Crystal; Symmetry; System; Functional; WF [eV]
ordered PtGe₀.₅Si₀.₅; Pmn2₁, no. 31; (100) surface, film 7.3 angstroms in thickness; PBEsol; 4.88
SrNi₂As₂; I4/mmm, no. 139; (101) surface, film 7.7 angstroms in thickness; PBE; 4.28
GaTe; -; Sb-for-Te substitution (Sb(Te)) in a sheet, 1 in every 18 substituted; PBE+D3; 5.00
TiIrSi₂; Pmc2₁, no. 26; (010) surface, film 9.3 angstroms in thickness; PBEsol; 4.81